Computed values

crystal & symmetry & method & remark & RPBE-calculated ΔE$_{ads}$(H) − ΔE$_{ads}$(CO) [eV] \\
\hline
Pt$_{5}$Al$_{3}$ & Pbam & RPBE & +1.07 eV on another face & 0.84 \\
Tb$_{3}$Au$_{3}$Ga$_{8}$ & Immm & RPBE & +0.69 eV on another face & 0.39 \\